rhombohedral YCo2Zn (space group R3m), neutral zinc antisite on the cobalt site (ZnCo) (site 1 of 2), calculated in a cell of 32 atoms; SOGGA; DOS within ~0.4 eV of EF 0.944 states/eV per atom; DOS spin polarization near EF -28.34 %; total magnetic moment per cell 16.61 μ_B; largest local spin magnetic moment μ_spin 1.321 μ_B
tetragonal HfFeGa5 (space group P4/mmm); AM05; DOS within ~0.4 eV of EF 0.397 states/eV per atom